DFT results

| Compound | Space group | System | Functional | Result |
|---|---|---|---|---|
| AlTi$_{7}$N$_{8}$ | Fm-3m | (100) face | RPA, on RPBE's structures | ΔE$_{ads}$ of CO at the RPA level -0.51 eV |
| Sr8LuMn15Sb16 | Cm | - | HSE06 | calculated E$_{gap}$ 0.00 eV |